| Crystal | Space group | Functional | Energy of mixing from In2GaAlAs4 and In2GaAlP4 in the Pmm2 structure [meV/atom] |
|---|---|---|---|
| In2GaAlAs3P | Pmm2, no. 25 | PBE+D3 | 9.316 |
| In2GaAlAsP3 | Pmm2, no. 25 | PBE+D3 | 9.107 |